DFT results

Formula; Symmetry; Method; net magnetic moment μ [μB per atom]
Na6NbPS8; F-43m; r²SCAN; 0.00
GdPtSi; P-6m2; r²SCAN; 2.44
EuWO2N; P4/mmm; r²SCAN; 1.37
BaAc2O4; I-42d; HSE06; 0.00
LaI3; Cmcm; r2SCAN+rVV10; 0.00
RbMn2AsPo; Cmcm; r²SCAN; 0.00
Ra2CaBr6; P21/c; r2SCAN+rVV10; 0.00
Ca2ReTcO6; P21; r²SCAN; 0.00
Hf2CuAl3; P6_3/mmc; r²SCAN; 0.20
Hf2Te; P6_3/mmc; r²SCAN; 0.00
Lu2MoO6; C2/c; r²SCAN; 0.00
calcite CaCO3; R-3c; r2SCAN+rVV10; 0.00
Rb2Pb2Ge2O9; Cmcm; r²SCAN; 0.00
Ag5BiSe4; P2/c; r2SCAN+D4; 0.00
Mo4CrGeB2; I4/mcm; r²SCAN; 0.00
YBiO2I2; P4mm; r2SCAN+rVV10; 0.00
NaBiS2; C2/c; HSE06+D3; 0.00
K3(CO3)F; R-3c; r²SCAN; 0.00
HgPtSe3; P-31c; r2SCAN+rVV10; 0.00
double perovskite La2CoFeO6; P2_1/c; r²SCAN; 0.00
CuMnO3; P-1; r2SCAN+U; 0.40
Ba5Mo2Tc2O15; P-3m1; r2SCAN+U; 0.00
AuTeI; P2_1/c; r2SCAN+D3; 0.00
Sn3(PO4)F3; R3; r2SCAN+rVV10; 0.00